First-principles data

- monoclinic CdVO₃F (P2₁/m, No. 11): r²SCAN electrons per atom (filled shells, F 2p) 5.7, band centre from the valence band top (filled shells, F 2p) -2.86 eV
- monoclinic CuMgMn₃O₈ (C2/m, No. 12): r²SCAN+U electrons per atom (filled shells, Cu 3d) 9.2, band centre from the valence band top (filled shells, Cu 3d) -3.89 eV, electrons per atom (filled shells, Mn 3d) 4.8, band centre from the valence band top (filled shells, Mn 3d) -4.70 eV, electrons per atom (filled shells, O 2p) 5.0, band centre from the valence band top (filled shells, O 2p) -3.67 eV
- monoclinic C₁₃H₉Cu₂N₃O₄ (Pc, No. 7): r²SCAN+rVV10 electrons per atom (filled shells, Cu 3d) 9.6, band centre from the valence band top (filled shells, Cu 3d) -1.00 eV, electrons per atom (filled shells, C 2p) 2.4, band centre from the valence band top (filled shells, C 2p) -5.63 eV, electrons per atom (filled shells, O 2p) 4.7, band centre from the valence band top (filled shells, O 2p) -4.49 eV
- tetragonal La₂ScPd₃Ga₄ (P4̄m2, No. 115): r²SCAN electrons per atom (filled shells, Pd 4d) 9.2, band centre from the Fermi level (filled shells, Pd 4d) -3.37 eV, electrons per atom (filled shells, Ga 4s) 1.2, band centre from the Fermi level (filled shells, Ga 4s) -6.29 eV, electrons per atom (filled shells, Ga 4p) 2.2, band centre from the Fermi level (filled shells, Ga 4p) -2.22 eV
- orthorhombic C₄H₇ClN₂Na₂O₄S (Imma, No. 74): r²SCAN+rVV10 electrons per atom (filled shells, C 2p) 2.3, band centre from the valence band top (filled shells, C 2p) -6.26 eV, electrons per atom (filled shells, O 2p) 4.9, band centre from the valence band top (filled shells, O 2p) -4.24 eV, electrons per atom (filled shells, N 2p) 3.7, band centre from the valence band top (filled shells, N 2p) -6.94 eV
- monoclinic PtIBr₃ (Cc, No. 9): r²SCAN+rVV10 electrons per atom (filled shells, Pt 5d) 8.4, band centre from the valence band top (filled shells, Pt 5d) -4.06 eV, electrons per atom (filled shells, I 5p) 5.1, band centre from the valence band top (filled shells, I 5p) -1.48 eV, electrons per atom (filled shells, Br 4p) 5.2, band centre from the valence band top (filled shells, Br 4p) -2.90 eV
- triclinic C₂₁H₁₇ClFN₃O₂ (P1, No. 1): r²SCAN+rVV10 electrons per atom (filled shells, C 2p) 2.7, band centre from the valence band top (filled shells, C 2p) -4.93 eV, electrons per atom (filled shells, H 1s) 0.7, band centre from the valence band top (filled shells, H 1s) -5.55 eV, electrons per atom (filled shells, O 2p) 4.6, band centre from the valence band top (filled shells, O 2p) -2.95 eV
- monoclinic Na₃RhF₆ (P2₁/c, No. 14): r²SCAN electrons per atom (filled shells, Rh 4d) 7.1, band centre from the valence band top (filled shells, Rh 4d) -1.82 eV, electrons per atom (filled shells, F 2p) 5.7, band centre from the valence band top (filled shells, F 2p) -4.12 eV
- Rb3AcSb2O6 (P-3m1): r²SCAN electrons per atom (filled shells, Sb 5s) 1.3, band centre from the valence band top (filled shells, Sb 5s) -6.17 eV, electrons per atom (filled shells, Sb 5p) 1.8, band centre from the valence band top (filled shells, Sb 5p) -2.76 eV, electrons per atom (filled shells, O 2p) 5.0, band centre from the valence band top (filled shells, O 2p) -1.83 eV
- orthorhombic SrCoSn₂ (Cmcm, No. 63): r²SCAN electrons per atom (filled shells, Co 3d) 8.0, band centre from the Fermi level (filled shells, Co 3d) -1.51 eV, electrons per atom (filled shells, Sn 5s) 1.5, band centre from the Fermi level (filled shells, Sn 5s) -7.43 eV, electrons per atom (filled shells, Sn 5p) 3.1, band centre from the Fermi level (filled shells, Sn 5p) -2.83 eV
- tetragonal MgZr₂Ir₉ (P4/mmm, No. 123): r²SCAN electrons per atom (filled shells, Zr 4d) 3.1, band centre from the Fermi level (filled shells, Zr 4d) -3.30 eV, electrons per atom (filled shells, Ir 5d) 8.0, band centre from the Fermi level (filled shells, Ir 5d) -3.04 eV
- monoclinic Ce₂RhIr (P2₁/m, No. 11): r²SCAN electrons per atom (filled shells, Ce 5d) 2.4, band centre from the Fermi level (filled shells, Ce 5d) -2.60 eV, electrons per atom (filled shells, Ce 4f) 1.0, band centre from the Fermi level (filled shells, Ce 4f) -1.29 eV, electrons per atom (filled shells, Rh 4d) 8.2, band centre from the Fermi level (filled shells, Rh 4d) -2.75 eV
- tetragonal ScRh₂Al (P4/mmm, No. 123): r²SCAN electrons per atom (filled shells, Sc 3d) 1.8, band centre from the Fermi level (filled shells, Sc 3d) -3.15 eV, electrons per atom (filled shells, Rh 4d) 8.4, band centre from the Fermi level (filled shells, Rh 4d) -3.04 eV, electrons per atom (filled shells, Al 3p) 2.2, band centre from the Fermi level (filled shells, Al 3p) -3.61 eV
- B6O (R-3m): r²SCAN electrons per atom (filled shells, B 2p) 2.1, band centre from the valence band top (filled shells, B 2p) -4.58 eV, electrons per atom (filled shells, O 2p) 4.6, band centre from the valence band top (filled shells, O 2p) -7.15 eV
- monoclinic MgAs₂ (P2₁/c, No. 14): r²SCAN+rVV10 electrons per atom (filled shells, As 4s) 1.7, band centre from the valence band top (filled shells, As 4s) -10.73 eV, electrons per atom (filled shells, As 4p) 3.9, band centre from the valence band top (filled shells, As 4p) -2.77 eV
- orthorhombic LiMgRhO₄ (Imma, No. 74): r²SCAN electrons per atom (filled shells, Rh 4d) 6.7, band centre from the valence band top (filled shells, Rh 4d) -3.98 eV, electrons per atom (filled shells, O 2p) 5.0, band centre from the valence band top (filled shells, O 2p) -2.83 eV